Calculated properties

According to RPBE//rev-vdW-DF2, rock-salt ZrC (Fm-3m) (remark: not checked against measurements) has a formation enthalpy at 298 K including harmonic vibrational contributions of -0.870 eV per atom.